Computed values

With the study of doping limits (r²SCAN+rVV10, against HSE06's band edges), we obtain for TlNdTe2 (space group R-3m) an E<sub>C</sub> − E<sub>F</sub> at the n-type doping limit of 0.13 eV and a p-type Fermi-level pinning energy above the valence-band maximum of -0.67 eV.
With the study of doping limits (r²SCAN+rVV10, against HSE06's band edges), we obtain for InBi<sub>3</sub>Se<sub>6</sub> (space group R3m) an E<sub>C</sub> − E<sub>F</sub> at the n-type doping limit of -0.08 eV.
Calculations on ZnTe (space group F-43m) with the study of doping limits (r²SCAN, against HSE06's band edges) yield an E<sub>C</sub> − E<sub>F</sub> at the n-type doping limit of 0.37 eV, a p-type Fermi-level pinning energy above the valence-band maximum of -0.57 eV and a lesser of the p-type doping limit above E<sub>V</sub> and the n-type doping limit below E<sub>C</sub> of -0.57 eV.
Calculations on tin niobate (SnNb<sub>2</sub>O<sub>6</sub>) (space group C2/c) with the study of doping limits (r²SCAN, against HSE06's band edges) yield an E<sub>C</sub> − E<sub>F</sub> at the n-type doping limit of 0.35 eV.